SrCa2O3 in P-3m1, interstitial O, in the growth that favours it most | r2SCAN with HSE06 band edges | formation energy with the Fermi level at midgap 2.15 eV